Simulation summary

clean Co(0001) surface, surface Co atom (bonded to 9 Co, and to Si of the adsorbate; 0.1 Å below the adsorbate-free surface's top heavy atom) beside reacted Si2Cl6 (split into Cl3Si2 (on Co) and 3 × Cl (on Co)), surface coverage 1.19 nm⁻² by PBEsol ΔSCF on r2SCAN+rVV10 geometries (remark: its lab check passed, but had no case like this; other products may be lower; about the mean of a spin-split line) -> cobalt 2p3/2 core-electron binding energy shift (ΔCEBE) from the same level in the substrate -0.08 eV
substrate-free ZrO2 film 6 cation layers thick, cut parallel to the (001) plane of the monoclinic P21/c crystal, surface loading of 2 HCl for every 27 Å² of each face by HSE06 on r2SCAN+rVV10 geometries (remark: this method missed its lab check; sensitive to the arrangement of H; the k-mesh can miss a band edge) -> mean bulk-based ionization potential (IP) of the top and bottom surfaces 9.74 eV
the reaction BH2Cl* → BHCl* + H* on Rh(211) by rev-vdW-DF2 (remark: not checked against measurements) -> ΔEr (each adsorbed species calculated separately) -0.35 eV
amorphous Al2O3 surface with an OH density of 7.2 nm⁻², reaction O-[C6H15Si]* + MoCl5 → O-MoCl4* + [C6H15Si]Cl at a full inhibitor layer of butyl(dimethylamino)dimethylsilane (bound by SiMe2(nBu)(NMe2) + H* → SiC6H15* + C2H7N; 2.7 per nm²), A = 1.11 nm² per cell by r2SCAN+rVV10 (remark: not checked against measurements; one patch of a glass that a learned potential made; the separated products may be too high; the slab has a lower form) -> reaction energy to the fully separated products, referenced to the separated reactants -0.38 eV
amorphous InGaZnO4, interstitial H (charge 0; as H on metal; nearest metals Zn at 2.0 Å, Ga at 2.5 Å, Zn at 2.6 Å, Ga at 2.8 Å and Ga at 3.2 Å) by r²SCAN (remark: not checked against measurements; a learned potential made the glass; the structure isn't a minimum in HSE06; this form is never the stable one in HSE06) -> RMS field spread σB of the whole In, Ga and H EPR hyperfine pattern about its center of gravity 20.8 mT, standard deviation σ of the entire In, Ga and H hyperfine pattern in ESR after removing the nucleus with the largest contribution 5.6 mT, spin-density participation ratio normalised to a cell of about 170 atoms 0.025
HCOOH(ads) → HCOO(ads) + H(ads) on Ru(0001) at a CO precoverage of 9.8 nm⁻², in-plane cell area 1.02 nm² by rev-vdW-DF2 (remark: not checked against measurements) -> ΔEr (each adsorbed species calculated separately) -0.42 eV
amorphous gallium-zinc oxide (1:5 Ga:Zn), O atom (bonded to 4 Zn at 1.94 to 2.21 Å), sample 2, generated by quenching, no defect introduced by HSE06 on r2SCAN geometries (remark: such values missed their lab check; a learned potential made the glass) -> ¹⁷O C_Q 2.61 MHz
SiOCH, modeled as methylated amorphous SiO2 with 2.8 Si-CH3 and 1.4 OH per nm², reaction OH* + ethanedithiol → C2H5S2* + H2O (ethanedithiol = 1,2-ethanedithiol), A = 1.45 nm² per cell by rev-vdW-DF2//r2SCAN+rVV10 (remark: r2SCAN+rVV10 missed its lab check on barriers; a lower path may exist; one patch of a glass that a learned potential made; the slab may have a lower form) -> surface reaction barrier starting from the adsorbed state 1.71 eV, energy of the transition state with respect to the separated reactants 0.93 eV
CH3N(CH3)CH2CHN(CH3)CH3 adsorbed on the Ni(111) surface by r2SCAN+rVV10//rev-vdW-DF2 (remark: the same calculation in rev-vdW-DF2 missed its lab check) -> formation energy referenced to gas-phase CH4, NH3 and H2 4.93 eV
an isolated pair of neutral Ge and Sn atoms, lowest electronic state found, relative to the separate atoms by scalar-relativistic Hartree-Fock (remark: not checked against measurements) -> interatomic potential energy U(r) at r = 2.2 Å -0.083 eV
the gas-phase dissociation nHexNH2 → NH2CH2CH2CH2CH2 + C2H5, parent molecule: hexylamine by ωB97M-V//ωB97X-D3(BJ) (remark: not checked against measurements) -> BDE(0 K) 3.73 eV
the reaction Sc(MeCp)2* → Sc(cyclo[C(CH2)CHCHCHCH])(MeCp)* + H* on Sc/Si-terminated ScSi(010) (axes c < a < b) by rev-vdW-DF2 (remark: this method puts whole depositions too far uphill) -> ΔEr (each adsorbed species calculated separately) 0.09 eV
the reaction CH4* → CH3* + H* on Si-terminated MnP-type RhSi(011) (axes b < a < c) by harmonic transition-state theory on r2SCAN+rVV10//rev-vdW-DF2 (remark: the same calculation in rev-vdW-DF2 missed its lab check on barriers) -> log10(k1/s⁻¹), forward step, T = 200 °C -0.3, log10(k1/s⁻¹), forward step, T = 300 °C 1.5, log10(k1/s⁻¹), forward step, T = 400 °C 2.8, log₁₀(k_−1/s⁻¹), reverse step, per site with θ = 1 for each reacting adsorbate, T = 300 °C -0.5, log10 of the reaction probability per gas-surface collision at 300 °C -9.6
β-Ga2O3 (C2/m, monoclinic), Y_Ga defect, neutral defects on octahedrally coordinated Ga sites at 1×10²⁰ cm⁻³ by HSE06 (partly with r2SCAN force constants) + T-matrix and Boltzmann transport (remark: the same calculation in r2SCAN missed its lab check) -> average phonon-defect scattering rate at 1.5 THz due to the mass difference only 0.035 ns⁻¹, average phonon-defect scattering rate at 2 THz due to the mass difference only 0.14 ns⁻¹, average phonon-defect scattering rate at 3 THz due to the mass difference only 1.0 ns⁻¹, average phonon-defect scattering rate at 4 THz due to the mass difference only 6.9 ns⁻¹, average phonon-defect scattering rate at 6 THz due to the mass difference only 4.8 ns⁻¹
gaseous Cu(acac)2⁺, triplet, cation of: bis(acetylacetonato)copper by ωB97X-D3(BJ) (remark: a ground state's spin is unsure) -> energy of zero-point vibrations 6.142 eV
oxygen vacancy near the Si4O5N2/Si(001) interface, interface 1, depth 0.6 Å into a-Si4O5N2, 2 silicon neighbors by HSE06 (remark: one site in one model) -> spin-only total magnetic moment of the supercell, charge state +1 1 μB, closest Si–Si distance across the vacancy at charge +1 3.97 angstrom, maximum on-site spin moment from Hirshfeld partitioning, on Si, charge state +1 0.55 μB
Pt (Fm-3m), in shear on (110) along [001], other stresses relaxed by r²SCAN (remark: a lower, probably false magnetic state was set aside; past the first instability in r2SCAN) -> shortest Pt–Pt bond length at peak stress among bonds present in the unstrained crystal 2.7 angstrom, max. Pt-Pt interatomic distance at max. stress (zero-strain neighbor list) 2.99 angstrom
the gas-phase dissociative electron attachment e⁻ + AlMe(SiMe3) → AlMe + SiMe3⁻ by CCSD(T)//ωB97X-D3(BJ) (remark: not checked against measurements) -> thermochemical reaction threshold ΔE(0 K) 0.47 eV
clean Ir(111) surface, surface Ir atom (bonded to 9 Ir, and to S of the adsorbate; 0.1 Å above the adsorbate-free surface's top heavy atom; one of 3 alike) beside reacted SF4 (split into F3S (on Ir) and F (on Ir)), surface coverage 0.98 nm⁻² by r2SCAN+rVV10 (remark: other products may be lower) -> shortest Ir-Ir bond distance 2.69 angstrom, upper end of the Ir–Ir bond-length range 2.75 angstrom, length of the Ir-S bond to the adsorbed species 2.34 angstrom
wurtzite GaN, H_i defect, charge +1, C3v symmetry, atom: the defect's H, with 1 N and 1 Ga as neighbours by r²SCAN -> on-site force constant along the stiffest axis (all other atoms fixed) 44.5 eV/Å², second-largest eigenvalue of the single-atom Hessian (all other atoms frozen) 1.22 eV/Å², self-force constant along the softest principal axis with the rest of the lattice frozen 1.21 eV/Å², harmonic ZPE(H) − ZPE(D) 81 meV
Mo(C2H5)F2 adsorbed on the Mo(110) surface by r2SCAN+rVV10//rev-vdW-DF2 (remark: the same calculation in rev-vdW-DF2 missed its lab check) -> ΔEf [Mo(s), CH4(g), HF(g), H2(g) reference] -0.98 eV
a-Si2N2O (1.7 NH2 nm⁻², 3.4 OH nm⁻², 3.4 NH nm⁻²), etch step (*NH)2(*O)Si(OH) + HF(g) + NH3(g) → (*NH)(*O)SiF(OH) + *NH2 + NH3(g) (HF breaking the Si-N back bond, with NH3 as the proton's relay), reacting Si: initial d(Si-O) = 1.62, 1.66 Å, d(Si-N) = 1.70, 1.73 Å, 1.73 Å bond broken, 1.18 nm² supercell by HSE06-D3(BJ)//r2SCAN+rVV10 (remark: its edge-sharing tetrahedra may be unusually reactive; one patch of a glass that a learned potential made; one site of one small amorphous model; the surface is metastable, as it has a lower form) -> calculated band gap Eg of the thin slab after reaction (surface states included, any gas-phase product removed) 5.11 eV, position of the slab's highest occupied electronic level after the step and loss of any gaseous product (vacuum level set to zero) -6.21 eV, slab LUMO energy vs. vacuum after reaction, with any gas-phase product removed -1.09 eV
substrate-free HfO2 film 8 cation layers thick, cut parallel to the (112) plane of the tetragonal P42/nmc crystal, orientation given for a 3.6 × 3.6 × 5.2 Å bulk cell, each surface carrying 1 adsorbed HF per 36 Å² by HSE06 on r2SCAN+rVV10 geometries (remark: this method missed its lab check; it may have no barrier to the lower form; sensitive to the arrangement of H; only metastable; the k-mesh can miss a band edge) -> mean bulk-based ionization potential (IP) of the top and bottom surfaces 9.55 eV
SiHOH* → SiOH* + H* on the Si-terminated Mo3Si(110) surface by harmonic transition-state theory on optB88-vdW//rev-vdW-DF2 (remark: the same calculation in rev-vdW-DF2 missed its lab check on barriers) -> log10(k1/s⁻¹), forward step, T = 200 °C 9.7, log10(k1/s⁻¹), forward step, T = 300 °C 10.3, log10(k1/s⁻¹), forward step, T = 400 °C 10.8